Relaxed structures from a DFT study of SiH3CH3 adsorbed on Si-terminated Mo3Si(110) precovered with 8.9 Si per nm²

They can include metastable forms and reference structures, such as a clean host or a free molecule. Learned potentials proposed many of the starting structures, and made any amorphous part.

A slab (CH6Mo48Si37), relaxed in rev-vdW-DF2 with the first 32 atoms held:
92
Lattice="11.9807 0 0 -3.9936 11.2955 0 0 0 25" pbc="T T F"
Si 5.99 0 6
Si 9.984 1.412 6
Si 1.997 2.824 6
Si 5.99 4.236 6
Si -1.997 5.648 6
Si 1.997 7.06 6
Si 5.99 8.472 6
Si -1.997 9.884 6
Mo 0.499 0.706 6.865
Mo 3.494 0.706 6.865
Mo -0.499 3.53 6.865
Mo 8.486 3.53 6.865
Mo 4.493 6.354 6.865
Mo 7.488 6.354 6.865
Mo 0.499 9.178 6.865
Mo 3.494 9.178 6.865
Mo 7.987 0.706 7.729
Mo 5.99 2.118 7.729
Mo 3.994 3.53 7.729
Mo 1.997 4.942 7.729
Mo 0 6.354 7.729
Mo -1.997 7.766 7.729
Mo 7.987 9.178 7.729
Mo 5.99 10.589 7.729
Mo 1.498 2.118 8.594
Mo 10.483 2.118 8.594
Mo 6.489 4.942 8.594
Mo 9.485 4.942 8.594
Mo 2.496 7.766 8.594
Mo 5.491 7.766 8.594
Mo -1.498 10.589 8.594
Mo 1.498 10.589 8.594
Si 0.005 -0.001 9.441
Si 3.999 1.404 9.439
Si 3.988 5.656 9.44
Si 7.982 7.06 9.44
Si 0.002 8.479 9.431
Si 3.992 9.876 9.43
Si 7.997 2.826 9.457
Si -0.01 4.234 9.457
Mo 9.46 0.662 10.316
Mo 6.533 0.751 10.316
Mo 5.468 3.476 10.29
Mo 2.519 3.585 10.29
Mo 1.454 6.308 10.316
Mo -1.471 6.398 10.316
Mo -2.535 9.138 10.317
Mo 6.528 9.219 10.315
Mo 2.017 0.736 11.123
Mo 0.002 2.112 11.142
Mo 7.986 4.948 11.143
Mo 5.969 6.324 11.128
Mo 3.994 7.753 11.146
Mo -0.002 10.602 11.144
Mo 9.984 3.53 11.177
Mo 1.996 9.178 11.163
Mo 4.479 2.047 12.07
Mo 7.623 2.176 12.137
Mo 0.365 4.883 12.139
Mo 3.509 5.012 12.072
Mo 8.42 7.641 12.108
Mo -0.431 7.909 12.076
Mo 4.422 10.446 12.073
Mo 7.553 10.713 12.113
Si 2.085 2.949 12.74
Si 5.903 4.109 12.74
Si 6.073 0.125 12.772
Si 9.964 1.331 12.788
Si -1.976 5.728 12.787
Si 1.913 6.935 12.771
Si 6.081 8.556 12.77
Si -2.088 9.799 12.776
Si 3.318 0.443 13.637
Si 0.873 0.945 13.631
Si 7.112 6.112 13.633
Si 4.662 6.621 13.644
Si 3.25 8.813 13.649
Si 0.755 9.536 13.643
Si -0.475 3.063 13.684
Si 8.468 3.991 13.681
Si 8.047 0.677 14.294
Si -0.062 6.38 14.297
Si -2.093 7.793 14.288
Si 6.076 10.55 14.289
H -3.197 10.562 16.163
H -0.187 9.976 16.515
H 2.06 1.131 17.044
Si -2.32 11.004 17.294
C -0.8 9.911 17.428
H -1.084 8.859 17.569
H -0.173 10.217 18.279
H -3.126 10.949 18.551

A slab (CH6Mo48Si37), relaxed in rev-vdW-DF2 with the first 32 atoms held:
92
Lattice="11.9807 0 0 -3.9936 11.2955 0 0 0 25" pbc="T T F"
Si 5.99 0 6
Si 9.984 1.412 6
Si 1.997 2.824 6
Si 5.99 4.236 6
Si -1.997 5.648 6
Si 1.997 7.06 6
Si 5.99 8.472 6
Si -1.997 9.884 6
Mo 0.499 0.706 6.865
Mo 3.494 0.706 6.865
Mo -0.499 3.53 6.865
Mo 8.486 3.53 6.865
Mo 4.493 6.354 6.865
Mo 7.488 6.354 6.865
Mo 0.499 9.178 6.865
Mo 3.494 9.178 6.865
Mo 7.987 0.706 7.729
Mo 5.99 2.118 7.729
Mo 3.994 3.53 7.729
Mo 1.997 4.942 7.729
Mo 0 6.354 7.729
Mo -1.997 7.766 7.729
Mo 7.987 9.178 7.729
Mo 5.99 10.589 7.729
Mo 1.498 2.118 8.594
Mo 10.483 2.118 8.594
Mo 6.489 4.942 8.594
Mo 9.485 4.942 8.594
Mo 2.496 7.766 8.594
Mo 5.491 7.766 8.594
Mo -1.498 10.589 8.594
Mo 1.498 10.589 8.594
Si 0.005 -0.001 9.44
Si 3.998 1.403 9.439
Si 3.989 5.656 9.438
Si 7.982 7.061 9.44
Si 0.002 8.48 9.431
Si 3.992 9.876 9.431
Si 7.997 2.826 9.457
Si -0.01 4.234 9.456
Mo 9.458 0.661 10.317
Mo 6.532 0.751 10.316
Mo 5.468 3.475 10.289
Mo 2.519 3.584 10.289
Mo 1.455 6.309 10.316
Mo -1.471 6.399 10.317
Mo -2.535 9.136 10.316
Mo 6.529 9.219 10.315
Mo 2.017 0.735 11.127
Mo 0 2.111 11.14
Mo 7.987 4.949 11.143
Mo 5.971 6.327 11.125
Mo 3.995 7.755 11.143
Mo -0.001 10.602 11.147
Mo 9.984 3.529 11.178
Mo 1.997 9.177 11.165
Mo 4.476 2.047 12.069
Mo 7.622 2.177 12.137
Mo 0.365 4.882 12.135
Mo 3.51 5.013 12.068
Mo 8.421 7.643 12.113
Mo -0.428 7.908 12.077
Mo 4.421 10.447 12.077
Mo 7.553 10.713 12.111
Si 2.084 2.952 12.738
Si 5.904 4.112 12.733
Si 6.072 0.126 12.774
Si 9.964 1.332 12.789
Si -1.977 5.729 12.788
Si 1.915 6.933 12.774
Si 6.082 8.557 12.77
Si -2.087 9.799 12.772
Si 3.319 0.442 13.645
Si 0.873 0.949 13.633
Si 7.108 6.114 13.635
Si 4.66 6.622 13.641
Si -0.478 3.069 13.684
Si 8.465 3.992 13.683
Si 3.249 8.81 13.653
Si 0.749 9.54 13.653
Si 8.045 0.685 14.295
Si -0.058 6.367 14.294
Si -2.078 7.798 14.292
Si 6.075 10.556 14.291
H 4.851 3.15 15.447
H 1.846 3.425 15.906
H 2.984 5.556 15.973
C 4.567 3.319 16.497
Si 2.915 4.203 16.61
H 4.522 2.339 16.996
H 5.363 3.909 16.977
H 2.503 4.377 18.036

A slab (CH6Mo48Si37), relaxed in rev-vdW-DF2 with the first 32 atoms held:
92
Lattice="11.9807 0 0 -3.9936 11.2955 0 0 0 25" pbc="T T F"
Si 5.99 0 6
Si 9.984 1.412 6
Si 1.997 2.824 6
Si 5.99 4.236 6
Si -1.997 5.648 6
Si 1.997 7.06 6
Si 5.99 8.472 6
Si -1.997 9.884 6
Mo 0.499 0.706 6.865
Mo 3.494 0.706 6.865
Mo -0.499 3.53 6.865
Mo 8.486 3.53 6.865
Mo 4.493 6.354 6.865
Mo 7.488 6.354 6.865
Mo 0.499 9.178 6.865
Mo 3.494 9.178 6.865
Mo 7.987 0.706 7.729
Mo 5.99 2.118 7.729
Mo 3.994 3.53 7.729
Mo 1.997 4.942 7.729
Mo 0 6.354 7.729
Mo -1.997 7.766 7.729
Mo 7.987 9.178 7.729
Mo 5.99 10.589 7.729
Mo 1.498 2.118 8.594
Mo 10.483 2.118 8.594
Mo 6.489 4.942 8.594
Mo 9.485 4.942 8.594
Mo 2.496 7.766 8.594
Mo 5.491 7.766 8.594
Mo -1.498 10.589 8.594
Mo 1.498 10.589 8.594
Si 3.999 1.404 9.439
Si 3.989 5.656 9.44
Si 7.982 7.06 9.441
Si 0.002 8.48 9.43
Si 3.992 9.876 9.43
Si -3.989 11.294 9.441
Si 7.997 2.826 9.457
Si -0.01 4.235 9.456
Mo 9.458 0.661 10.316
Mo 6.532 0.751 10.316
Mo 5.468 3.476 10.291
Mo 2.52 3.584 10.29
Mo 1.455 6.309 10.315
Mo -1.471 6.399 10.315
Mo -2.535 9.137 10.316
Mo 6.528 9.219 10.316
Mo 2.017 0.736 11.125
Mo 0.001 2.113 11.138
Mo 7.986 4.947 11.144
Mo 5.97 6.324 11.129
Mo 3.994 7.753 11.145
Mo -0.001 10.602 11.146
Mo 9.984 3.529 11.177
Mo 1.996 9.178 11.163
Mo 4.478 2.048 12.072
Mo 7.621 2.175 12.136
Mo 0.367 4.885 12.134
Mo 3.51 5.013 12.072
Mo 8.421 7.642 12.11
Mo -0.429 7.91 12.075
Mo 4.422 10.445 12.073
Mo 7.552 10.711 12.113
Si 2.085 2.953 12.741
Si 5.903 4.109 12.741
Si 6.072 0.124 12.773
Si 9.963 1.327 12.788
Si -1.975 5.731 12.785
Si 1.915 6.936 12.772
Si 6.08 8.553 12.772
Si -2.087 9.801 12.774
Si 3.315 0.443 13.645
Si 0.864 0.965 13.617
Si 7.12 6.103 13.633
Si 4.666 6.621 13.645
Si 3.245 8.816 13.65
Si -0.502 3.08 13.675
Si 8.488 3.982 13.679
Si 0.75 9.539 13.651
Si 8.047 0.682 14.295
Si -0.059 6.376 14.295
Si -2.081 7.798 14.288
Si 6.07 10.549 14.291
H -2.813 10.429 16.13
H 11.251 1.467 16.713
H 1.597 2.131 16.763
C -2.894 10.716 17.189
Si 0.586 1.217 17.38
H 8.349 10.049 17.659
H -1.918 10.535 17.661
H 0.455 1.573 18.825

A slab (CH6Mo48Si37), relaxed in rev-vdW-DF2 with the first 32 atoms held:
92
Lattice="11.9807 0 0 -3.9936 11.2955 0 0 0 25" pbc="T T F"
Si 5.99 0 6
Si 9.984 1.412 6
Si 1.997 2.824 6
Si 5.99 4.236 6
Si -1.997 5.648 6
Si 1.997 7.06 6
Si 5.99 8.472 6
Si -1.997 9.884 6
Mo 0.499 0.706 6.865
Mo 3.494 0.706 6.865
Mo -0.499 3.53 6.865
Mo 8.486 3.53 6.865
Mo 4.493 6.354 6.865
Mo 7.488 6.354 6.865
Mo 0.499 9.178 6.865
Mo 3.494 9.178 6.865
Mo 7.987 0.706 7.729
Mo 5.99 2.118 7.729
Mo 3.994 3.53 7.729
Mo 1.997 4.942 7.729
Mo 0 6.354 7.729
Mo -1.997 7.766 7.729
Mo 7.987 9.178 7.729
Mo 5.99 10.589 7.729
Mo 1.498 2.118 8.594
Mo 10.483 2.118 8.594
Mo 6.489 4.942 8.594
Mo 9.485 4.942 8.594
Mo 2.496 7.766 8.594
Mo 5.491 7.766 8.594
Mo -1.498 10.589 8.594
Mo 1.498 10.589 8.594
Si 0.005 -0.001 9.44
Si 3.998 1.403 9.438
Si 3.989 5.657 9.439
Si 7.982 7.06 9.44
Si 0.002 8.479 9.431
Si 3.992 9.875 9.431
Si 7.997 2.825 9.456
Si -0.01 4.234 9.457
Mo 9.458 0.661 10.317
Mo 6.532 0.751 10.316
Mo 5.468 3.476 10.289
Mo 2.519 3.585 10.289
Mo 1.455 6.309 10.316
Mo -1.471 6.398 10.317
Mo -2.536 9.136 10.315
Mo 6.529 9.219 10.316
Mo 2.015 0.733 11.125
Mo 0 2.11 11.143
Mo 7.987 4.949 11.141
Mo 5.97 6.325 11.127
Mo 3.994 7.753 11.147
Mo -0.002 10.601 11.143
Mo 9.983 3.53 11.178
Mo 1.996 9.178 11.165
Mo 4.477 2.047 12.068
Mo 7.622 2.178 12.136
Mo 0.365 4.882 12.136
Mo 3.51 5.013 12.069
Mo 8.421 7.642 12.111
Mo -0.428 7.909 12.077
Mo 4.422 10.447 12.077
Mo 7.553 10.713 12.112
Si 2.083 2.947 12.732
Si 5.902 4.108 12.739
Si 6.072 0.127 12.774
Si 9.964 1.331 12.789
Si -1.977 5.728 12.789
Si 1.915 6.934 12.774
Si 6.08 8.556 12.772
Si -2.088 9.797 12.77
Si 3.326 0.437 13.64
Si 0.879 0.945 13.635
Si 7.113 6.111 13.633
Si 4.668 6.617 13.646
Si -0.478 3.067 13.683
Si 8.464 3.992 13.685
Si 3.245 8.815 13.653
Si 0.745 9.545 13.652
Si 8.046 0.692 14.295
Si -0.058 6.374 14.295
Si -2.082 7.799 14.291
Si 6.072 10.557 14.292
H 3.071 3.848 15.455
H 5.034 1.5 15.945
H 6.072 3.682 15.933
C 3.345 3.65 16.503
Si 5.036 2.84 16.611
H 2.57 3.004 16.944
H 3.335 4.609 17.041
H 5.444 2.654 18.036

A slab (CH6Mo48Si37), relaxed in rev-vdW-DF2 with the first 32 atoms held:
92
Lattice="11.9807 0 0 -3.9936 11.2955 0 0 0 25" pbc="T T F"
Si 5.99 0 6
Si 9.984 1.412 6
Si 1.997 2.824 6
Si 5.99 4.236 6
Si -1.997 5.648 6
Si 1.997 7.06 6
Si 5.99 8.472 6
Si -1.997 9.884 6
Mo 0.499 0.706 6.865
Mo 3.494 0.706 6.865
Mo -0.499 3.53 6.865
Mo 8.486 3.53 6.865
Mo 4.493 6.354 6.865
Mo 7.488 6.354 6.865
Mo 0.499 9.178 6.865
Mo 3.494 9.178 6.865
Mo 7.987 0.706 7.729
Mo 5.99 2.118 7.729
Mo 3.994 3.53 7.729
Mo 1.997 4.942 7.729
Mo 0 6.354 7.729
Mo -1.997 7.766 7.729
Mo 7.987 9.178 7.729
Mo 5.99 10.589 7.729
Mo 1.498 2.118 8.594
Mo 10.483 2.118 8.594
Mo 6.489 4.942 8.594
Mo 9.485 4.942 8.594
Mo 2.496 7.766 8.594
Mo 5.491 7.766 8.594
Mo -1.498 10.589 8.594
Mo 1.498 10.589 8.594
Si 0.005 -0.001 9.441
Si 3.999 1.404 9.438
Si 3.988 5.656 9.44
Si 7.982 7.06 9.44
Si 0.002 8.479 9.431
Si 3.992 9.876 9.43
Si 7.997 2.826 9.457
Si -0.01 4.234 9.457
Mo 9.459 0.662 10.316
Mo 6.532 0.751 10.316
Mo 5.468 3.476 10.29
Mo 2.519 3.585 10.29
Mo 1.454 6.308 10.316
Mo -1.471 6.398 10.316
Mo -2.536 9.138 10.317
Mo 6.529 9.219 10.315
Mo 2.017 0.736 11.124
Mo 0.002 2.112 11.143
Mo 7.986 4.948 11.143
Mo 5.969 6.324 11.128
Mo 3.994 7.753 11.146
Mo -0.002 10.602 11.143
Mo 9.984 3.53 11.177
Mo 1.996 9.178 11.163
Mo 4.479 2.047 12.071
Mo 7.623 2.176 12.137
Mo 0.365 4.882 12.138
Mo 3.509 5.012 12.073
Mo 8.419 7.64 12.107
Mo -0.431 7.908 12.076
Mo 4.422 10.446 12.073
Mo 7.553 10.714 12.114
Si 2.084 2.948 12.739
Si 5.903 4.109 12.74
Si 6.072 0.124 12.772
Si 9.964 1.331 12.788
Si -1.976 5.726 12.787
Si 1.914 6.936 12.771
Si 6.08 8.556 12.77
Si -2.088 9.799 12.775
Si 3.324 0.439 13.64
Si 0.878 0.941 13.637
Si 7.111 6.113 13.634
Si 4.662 6.622 13.645
Si 0.749 9.539 13.646
Si -0.474 3.062 13.684
Si 8.466 3.992 13.681
Si 3.246 8.815 13.65
Si 8.045 0.676 14.293
Si -0.062 6.38 14.297
Si -2.095 7.789 14.282
Si 6.074 10.549 14.289
H -3.135 10.681 15.992
H -0.477 9.235 16.646
H -0.311 10.946 17.109
Si -2.676 10.19 17.332
C -0.809 9.999 17.366
H 8.619 8.892 17.607
H -0.467 9.694 18.366
H -3.117 11.189 18.352
